Simulation summary

| crystal | symmetry | system | theory | remark | result |
|---|---|---|---|---|---|
| hexagonal Ti | P63/mmc, hexagonal | freestanding 1.39-nm-thick (0001)-oriented thin film, decomposed using atomic-sphere projections, conduction along [11-20] at 300 K, film of 6 atomic planes | r²SCAN | magnetic here, unlike the bulk, perhaps spuriously; functionals differ widely on its moments | G_layer/G_total (ballistic, layer 1 from the top) 16.6 %; G_layer/G_total (ballistic, layer 2 from the top) 16.6 %; G_layer/G_total (ballistic, layer 3 from the top) 16.8 % |
| tetragonal CuAl2 intermetallic | I4/mcm, tetragonal | freestanding 1.1-nm-thick (100)-oriented thin film, [001] transport at 300 K, 11-atomic-layer slab with two Al-terminated surfaces, each cleaved 1.09 Å above the underlying Al layer, top side carrying an ordered F adlayer of 3.5 × 10¹⁴ atoms/cm², from projections onto atom-centered spheres | r²SCAN | partly reconstructed from the ideal cut | relative contribution of adsorbed fluorine to the ballistic conductance 0.9 %; fraction of the ballistic conductance carried by layer 1 from the top (Al) 6.3 %; fraction of the ballistic conductance carried by layer 2 from the top (Al) 6.6 %; fraction of the ballistic conductance carried by layer 3 from the top (Cu) 15.5 %; fraction of the ballistic conductance carried by layer 4 from the top (Al) 5.1 %; fraction of the ballistic conductance carried by layer 5 from the top (Al) 6.0 % |